Simulation summary

According to r2SCAN, the B3 beryllium sulphide (110) surface (outermost layer BeS, subsurface BeS) has a γ_surf of 0.71 J/m^2.

At the r2SCAN level, the (10-10) surface of SrZn2F6 (P-31m) (ending in half a plane of SrF2 over Zn) shows a γ_surf of 0.72 J/m^2.